1. LiSr₄CeCd₄As₇ (R3m, no. 160): r2SCAN shear modulus 31 GPa, Young's modulus 78 GPa
2. MgAl₂SiAs₄ (Cmcm, no. 63): r2SCAN bulk modulus 64 GPa
3. AgCuZn2Au2Si2Te8 (P-4): r2SCAN formation energy -0.19 eV/atom
4. CdGaAlSiAs₄ (Pc, no. 7): r²SCANh formation energy -0.38 eV/atom
5. NaVO₃ (sodium metavanadate) (R3c, no. 161): r2SCAN electronic permittivity by r2SCAN 5.10
6. Hf3B2C2 (R-3m), (10-17) surface: r2SCAN surface energy 2.19 J/m2
7. NaTaO₃ (sodium tantalate) (R3c, no. 161): DD-RSH-CAM with spin-orbit coupling calculated excess of the least direct gap over the band gap by DD-RSH-CAM 0.00 eV
8. Mn5GeO12 (Cmmm): HSE06 volume 9.1 Å³/atom
9. rhodium boride Rh₂B (P4₂/mnm, no. 136): time-dependent r²SCAN main peak of electron energy loss by TDDFT 28.4 eV
10. beryllium aluminum sulfide BeAl₄S₇ (C2, no. 5), temperature: 300: Boltzmann equation in PET-MAD, on a structure that the potential relaxed and DFT didn't mean lattice thermal conductivity at 300 K by the Boltzmann equation in a learned potential 17.51 W/(m K), lattice thermal conductivity in its best direction at 300 K by the Boltzmann equation in a learned potential 19.11 W/(m K), lattice thermal conductivity in its worst direction at 300 K by the Boltzmann equation in a learned potential 15.69 W/(m K), ratio of the best direction's lattice thermal conductivity to the worst's at 300 K by the Boltzmann equation in a learned potential 1.22, mean lattice thermal conductivity with one isotope of each element at 300 K by the Boltzmann equation in a learned potential 17.67 W/(m K), mean width of the phonons, as a share of their frequency, at 300 K by the Boltzmann equation in a learned potential 0.60 %
11. Cs₂NaAs₃O₉ (011̄2) (R3, no. 146): r2SCAN surface energy 0.22 J/m2
12. alpha2-Ti₃Ga (0001): r2SCAN surface energy 2.10 J/m2
13. AlSiS₃ (R3̄, no. 148): r²SCAN+rVV10 volume 19.2 Å³/atom
14. Te₂Se (C2, no. 5): r²SCAN+rVV10 shear modulus 15 GPa, Young's modulus 36 GPa
15. Cs2Rb2Mg3Br4Cl6 (Cmce): r2SCAN magnetic moment 0.00 μB/atom
16. CsTlNi₂Mo₃O₁₂ (P2₁3, no. 198): r²SCAN+U (remark: the magnetic order is undecided) largest atomic moment 1.72 μB, magnetisation 0.00 T, lead of parallel spins over the best other order -2 meV per magnetic atom